DFT results

amorphous InGaZnO4 with 6.9 OH groups/nm², N atom (bonded to 2 C and Ga; accepting an H bond from O) of intact adsorbed Ga(NMe2)3, at a coverage of 0.86/nm²; HSE06 ΔSCF on r2SCAN+rVV10 geometries (remark: its lab check passed, but had no case like this; one small patch, and a learned potential made the glass; the surface is metastable, as it has a lower form; a bond of the surface opens); N 1s core-level binding energy (CLBE, from the surface's pre-adsorption vacuum level, aligned to one measured peak) 403.41 eV
amorphous oxide with a metal composition of In:Ga:Zn = 3:2:1, Ga atom (neighbours O at 1.84, 1.85 and 1.93 Å; H at 1.57 Å; nearest metal In at 2.98 Å; 1.57 Å from the defect) at an O vacancy holding one H (charge +1; as H on metal; the missing O was bonded to 1 In and 2 Ga; nearest metals Ga at 1.7 Å, Ga at 2.1 Å, In at 2.5 Å, Ga at 3.0 Å and Zn at 3.6 Å); HSE06 on r2SCAN geometries (remark: such values missed their lab check; a learned potential made the glass); C_Q (e²qQ/h) of ⁷¹Ga 25.1 MHz; electric field gradient asymmetry parameter 0.14
CuBr(110) facet, reaction Cu* + Br* + TMEDA(g) → Cu vacancy + CuBr(TMEDA)(g) (TMEDA = tetramethylethylenediamine) at a top Cu atom (originally bonded to 3 Br), 1.78 nm² surface cell; rev-vdW-DF2//r2SCAN+rVV10 (remark: not checked against measurements; the whole slab distorted, so it may not be the real surface); ΔE_overall per atom removed 0.44 eV
SiH2Cl2_ad on the NiSi(111) facet terminated by both Ni and Si and already bearing CH2CHCH2 at a surface density of 1.7 nm⁻², surface cell area 1.16 nm²; rev-vdW-DF2 (remark: this method missed its lab check on clean surfaces); adsorption energy E_ads (negative = bound) -0.42 eV; adsorption energy difference from the bare surface (positive if weaker) -0.02 eV
pristine Pt(111), adsorbed product of the step SiH4 → SiH3* + H*, at a coverage of 0.94/nm²; r2SCAN on r2SCAN+rVV10 geometries (remark: the program warned about the relaxation's electronic state; the product may have lower forms); work function of the adsorbate-covered surface 5.67 eV
(OH + H)/Si(100)-(2×1) with one pair on every dimer and all pairs oriented alike along the row, band of the Mo-O stretch of O bonded to Mo (one mode per cell) at the reacting site after the step O-H* + O-MoO2Cl* → (O)2MoO2* + HCl (earlier: MoO2Cl2 binds at O-H and loses Cl as HCl), cell area 1.2 nm²; DFT-PBEsol (remark: not checked against measurements; the product may have lower forms; rough, from few k-points); IIR per cell (in-plane, x + y) 50 km/mol
amorphous In-Ga oxide (In:Ga = 1:5), Ga atom (with a share of the trapped electrons; neighbours O at 1.96, 1.97, 2.00 and 2.05 Å; nearest metal Ga at 2.50 Å; 1.79 Å from the defect) at an O vacancy (charge 0; the missing O was bonded to 3 Ga; nearest metals Ga at 1.4 Å, Ga at 1.8 Å, Ga at 2.2 Å, Ga at 3.4 Å and Ga at 3.4 Å); HSE06 ΔSCF on r2SCAN geometries (remark: not checked against measurements; a learned potential made the glass); XPS chemical shift ΔEb of the Ga 2p level relative to its mean in the defect-free film -0.43 eV
monoclinic HfO2 [P21/c], lanthanum-for-hafnium substitution next to a tantalum-for-hafnium substitution (La_Hf–Ta_Hf), charge +1, spin 1/2, about C1 symmetry, nucleus: Hf with 7 O at 2.02 to 2.49 Å, 2.04 Å from the atom with the most spin; DD-PBE0 on HSE06 geometries (remark: the isotropic part lacks core polarization); Hf-177 isotropic HFCC -21.1 MHz; ¹⁷⁷Hf dipolar HFC A_dip (A∥ = A_iso + 2A_dip) -0.93 MHz
3C-SiC(001) (2×1), H-covered apart from the site, reaction GeH4(g) → GeH3* + H* (dissociative adsorption) at the two atoms of one dimer (bare Si and bare Si), 1.52 nm² surface cell; rev-vdW-DF2//r2SCAN+rVV10 (remark: r2SCAN+rVV10 missed its lab check on barriers); surface reaction barrier from the adsorbed reactant, E_act 0.19 eV; ETS relative to separated reactants -0.26 eV; activation energy for the back reaction 2.66 eV; Ea,overall (largest energy increase from any state to a later one) 0.19 eV
hydroxylated hexagonal La2O3(0001) surface with 10.0 OH/nm², band of the bend of OH bonded to three La (the highest in wavenumber of 4 such; one mode per cell) at the reacting site before the step O-H* + HfCl4 → O-HfCl3* + HCl, cell area 1.2 nm²; r2SCAN+rVV10 (remark: such values missed their lab check in r2SCAN+rVV10; one of several forms of this termination); harmonic frequency ω 736 cm⁻¹; harmonic frequency with H replaced by D 531 cm⁻¹
GaAs, tin-for-gallium substitution next to a zinc-for-gallium substitution (Sn_Ga–Zn_Ga), charge state 0; DFT-r2SCAN; Q_As (Bader, single atom at r = 1.5 Å from the defect centre) -0.66 e; average Bader charge of 2 As atoms 3.1 Å from the defect center -0.67 e; average Bader charge of 2 As atoms 3.3 Å from the defect center -0.67 e; Q_As (Bader, single atom at r = 4.2 Å from the defect centre) -0.67 e; Q_As (Bader, single atom at r = 4.4 Å from the defect centre) -0.67 e; average Bader charge of 2 Ga atoms 4.5 Å from the defect center 0.67 e
van der Waals homobilayer of CdI2 (twist angle θ = 0°, AbC BcA stacking), stacking listed bottom to top, anions in uppercase; rev-vdW-DF2 with spin-orbit coupling (remark: not checked against measurements); Ev(Γ) vs. top-surface vacuum level -6.058 eV; fraction of the VBM state localized on layer 1 from the bottom 50 %; fraction of the VBM state localized on layer 2 from the bottom 50 %; E_CBM at M w.r.t. the vacuum above the top surface -4.256 eV; proportion of the conduction-band-edge state localised in layer 1 from the bottom 50 %; proportion of the conduction-band-edge state localised in layer 2 from the bottom 50 %
non-crystalline In-Ga oxide of metal composition In:Ga = 2:1, O atom (bonded to 3 In and 1 Ga at 1.92 to 2.25 Å), defect-free, melt-quenched sample 7; DFT-r2SCAN (remark: such values missed their lab check; a learned potential made the glass); electric quadrupole coupling constant C_Q of the O-17 nucleus -1.81 MHz; electric field gradient asymmetry parameter 0.32
SiO2/4H-SiC(1-100) interface with one nearby C atom replaced by Si, 4-fold Si-coordinated site in 4H-SiC, 0.7 Å away from interface 1; DFT-HSE06 (remark: one site in one model); total spin magnetisation in charge state +2 0.00 μ_B; shortest bond length of the Si atom, to O, charge state +2 1.621 Å; intrinsic atomic orbital (IAO) partial charge of Si in charge state +2 0.85 e
a shorted capacitor of polar (Pca21) HfO2 (001) between Mo(110) electrodes, 8 cation planes thick, bcc Mo strained to fit the film, abrupt single-domain model, polarization counted from cubic fluorite, with 1 O removed for each outermost cation at its top interface, polarized away from the top interface; RPBE on r2SCAN+rVV10 geometries (remark: the same calculation in HSE06 missed its lab check); electron Schottky barrier height with polarization pointing away from the interface 1.52 eV; electron barrier Φe at the interface with positive bound polarization charge 2.22 eV; hole barrier height for polarization directed away from the interface 3.08 eV; hole SBH at the interface on the head side of the polarization vector 2.38 eV
amorphous In-Zn oxide (In:Zn = 2:1), O atom (bonded to 3 In and 1 Zn; 2.99 Å from the defect) at an O vacancy with one H 3.1 Å away (charge -1; as H on metal; the missing O was bonded to 3 In; the metals nearest to the vacant site are In at 1.5 Å, In at 2.1 Å, In at 2.4 Å, Zn at 2.4 Å and In at 3.6 Å); DFT-r2SCAN (remark: not checked against measurements; a learned potential made the glass; it may ionize in a larger cell; metals trap two of the electrons, and in HSE06 such forms are almost never as stable as charge +1; includes a lasting rearrangement of the glass; without the cell's charged background, about 0.2 eV higher per unit of positive charge; with the core hole its sign may differ); initial-state oxygen 1s core-electron binding energy minus its mean value in the film without defects 0.18 eV; O 1s binding energy shift in the initial-state approximation, relative to the same atom without the defect -0.06 eV
α-cristobalite SiO2(101) slab terminated by 2.4 Me3SiO and 2.4 OH groups per nm² of surface, Cl atom (bonded to Nb; Cl-Nb 2.32 Å; one of 4 alike) of intact adsorbed NbCl5, at a coverage of 0.61/nm²; PBEsol ΔSCF on r2SCAN+rVV10 geometries (remark: its lab check passed, but had no case like this; one of several forms of this termination); Cl 2p3/2 core-level binding energy (CLBE, from the surface's pre-adsorption vacuum level, aligned to one measured peak) 203.82 eV
EtSH adsorbed on InP(100)-(2×2), ending in P dimers with one H each, coverage 0.72 per nm², intact; r2SCAN+rVV10; shortest non-bonded adsorbate S to surface In distance 3.46 Å
bare monoclinic ZrO2(-111), etch step *OH + *OH → *O + H2O(g) (H2O forming from OH and a neighbouring OH; once the site has reacted with 2 HCl), 1.33 nm² cell; ωB97M-V//r2SCAN+rVV10 (remark: not checked against measurements; the initial surface may have a lower form); ΔEr for forming the separated products 2.94 eV; reaction energy with the products still adsorbed 0.91 eV
NiAl [Pm-3m], lanthanum-for-nickel substitution (La_Ni), chemical potentials bounded by the elemental phases or spontaneous vacancy formation, competing compounds not considered; RPBE on r2SCAN geometries (remark: not checked against measurements; may not be converged with the cell's size); dissolution energy of La from bulk La (Ni-rich) 5.38 eV; dissolution energy of La from bulk La (Al-rich) 4.34 eV
cubic Sc2O3, K_i migration, path: the lowest for long-range travel, charge +1; DFT-PBEsol (remark: not checked against measurements); Em 1.84 eV
amorphous oxide with a metal composition of In:Ga:Zn = 1:3:6, Zn atom (bonded to 4 O; 2.81 Å from the defect) at an O vacancy (charge +2; the missing O was bonded to 1 Ga and 3 Zn; nearest metals Zn at 1.7 Å, Ga at 2.3 Å, Ga at 2.6 Å, Zn at 2.8 Å and Zn at 2.8 Å); DFT-r2SCAN (remark: not checked against measurements; a learned potential made the glass; includes a lasting rearrangement of the glass; without the cell's charged background, about 0.2 eV higher per unit of positive charge; with the core hole its sign may differ); initial-state zinc 1s core-electron binding energy minus its mean value in the film without defects 0.40 eV; Zn 1s binding energy shift in the initial-state approximation, relative to the same atom without the defect 0.11 eV
Al2O3/SiO2 on Si(001), Si atom (bonded to 3 Si at 2.40 to 2.46 Å; 0.0 Å from the defect's centre; 0.2 Å into the Si from the Si/SiO2 interface at the channel's upper face) at a Si dangling bond (backed by three Si) (charge -1; 0.2 Å into the Si from the Si/SiO2 interface at the channel's upper face) in a stack; HSE06 ΔSCF (remark: atoms' shifts narrowly missed their lab check; one small model of the interface; the frozen core made Si's shifts 12% too large in test molecules); ΔBE(Si 2p) vs. the interior mean of defect-free Si -1.24 eV
H elimination from adsorbed SiH2I2 to adsorbed SiHI2 on Si-terminated IrSi(011) (lattice axes b < a < c) carrying 19.1 Ir/nm², surface cell area 1.57 nm²; harmonic transition-state theory on RPBE//rev-vdW-DF2 (remark: the surface itself rearranges; an adsorbed state may be short-lived; the saddle has no imaginary mode on a rigid slab); base-10 logarithm of the per-site reverse rate constant in s⁻¹ at 300 °C and unit coverages -5.1